{"formula": "orthorhombic ordered InAs0.25P0.75", "sg": "Amm2", "xc": "an optimally tuned hybrid (PBE-based)", "short-range HFX fraction αSR (tuned) [%]": 22.6, "⟨r²⟩ − ⟨r⟩² of the Wannier function used for tuning [Å²]": 3.54}